First-principles data

beta-Si3N4 (space group P63/m), Os on Si's site, charge +2, spin 1, about Cs symmetry
functional: PBEsol on HSE06 geometries
remark: the ground state is unsure
net spin on all the N atoms: 0.97 electrons
net spin on all the Os atoms: 0.92 electrons
net spin on all the Si atoms: 0.11 electrons